Calculated properties

We ran r2SCAN+rVV10 on Cs2UHfTe6 [Fm-3m] and found that its energy of formation is -1.0 eV/atom.
We ran r2SCANh on CaYbHf2O6 [Pmn21] and found that its energy of formation is -3.7 eV/atom.
When Sr2TiVO6 [P4/mbm] is calculated with r2SCAN+U, the energy of formation is -3.2 eV/atom.
We ran r2SCAN+rVV10 on CsCuCl3 [P6122] and found that its energy of formation is -1.5 eV/atom.